Computed values

We ran GGA-PBE on ZrTiO4 (C2/m) and found that its E_form is -3.23 eV atom⁻¹. Experiment gives ZrTiO4 (Pbcn) a formation enthalpy of -2024.1 kJ/mol (298 K).
We ran GGA-PBEsol on neutral Ti_{In} in cubic In1 N4 Ti3 (Pm-3m) (periodic cell with 32 atoms) and found that its mean outward relaxation of the nearest neighbours around the defect is -0.064 Å and its largest displacement of a host atom is 0.086 Å.
We ran GGA-PBEsol on P substituting for C (site 2 of 2) in 4H-SiC (P63mc) (1 in 16) and found that its unit-cell parameter a is 3.122 Å, its lattice constant c is 10.22 Å, its average of the 4 shortest interatomic distances from the doping site is 2.170 Å and its volume change per atom is 3.744 %.
We ran GGA-PBEsol on trigonal Ga2 In1 N6 Sc3 (P3m1) and found that its second-order elastic constant C33 is 188.4 GPa, its second-order elastic constant C44 is 61.16 GPa, its highest zone-center phonon frequency of the computed cell is 675.4 cm^-1 and its mixing enthalpy with respect to P3m1 ScInN2 and P3m1 ScGaN2 is 20.23 meV per atom.
When a neutral Fe vacancy (site 3 of 3) in Fe7Ru (P-6m2) (24-atom cell) is calculated with r2SCAN+rVV10 (remark: doubtful: the cells may be in different spin or electronic states, so their differences needn't come from the stated change), the average DOS within approximately ±0.4 eV of the Fermi level is 1.027 states/eV per atom.
When a nanosheet of monoclinic S4 Ta1 W1 (Cm) (1L) is calculated with PBE+D3(BJ), the work function is 5.81 eV.
We ran GGA-PBEsol on a neutral Sn-on-Au antisite in half-Heusler YAuSn (F-43m) (24-atom cell, from the pure elements) and found that its defect formation enthalpy ΔHf is 2.95 eV.
We ran GGA-PBEsol on Mg_{Al} (site 3 of 3) in rhombohedral Al5 Ga1 N6 (R3) (substituted fraction x = 1/20) (remark: doubtful: the moment doesn't fit the electron count, so bands are partly filled on this k-mesh) and found that its total spin magnetic moment of the cell is 0.787 μ_B and its maximum local spin moment is 0.074 μ_B.
When monoclinic Al2 In2 O1 S5 (C2) is calculated with r²SCAN, the volume per atom is 17.9 A^3/atom.
We ran rVV10 on monoclinic Mo1 O6 W1 (Pm) and found that its E_form is -2.18 eV atom⁻¹.
We ran MACE-MPA-0 (machine-learned potential) on the (111) surface plane of cubic Gd1 Pd3 (Pm-3m) (t_film = 4.7 Å) and found that its surface formation energy is 1.21 J m-2.
When C_{N} (site 3 of 4) in alpha-Si3N4 (P31c) (substituted fraction x = 1/16) is calculated with LDA, the total spin magnetic moment of the cell is 1 μ_B and the maximum local spin moment is 0.533 μ_B.
We ran PBE+D3(BJ) on As_{Se} (next to 3 Nb) in hexagonal Mo1 Nb1 Se4 (P-6m2) (6.25% As doping) and found that its average DOS within approximately ±0.4 eV of the Fermi level is 0.412 states/eV per atom.
We ran LDA on Pd3Zn (P63/mmc) and found that its E_form is -0.30 eV atom⁻¹.
We ran PBE+D3(BJ) on HfSn3S4Se4 (Pm) (remark: doubtful) and found that its mh* (harmonic average over directions) is 0.496 mₑ.
We ran r²SCAN on neutral V_{C} in trigonal C1 N1 Ta2 (P3m1) (periodic cell with 36 atoms) and found that its average DOS within approximately ±0.4 eV of the Fermi level is 0.448 states/eV per atom.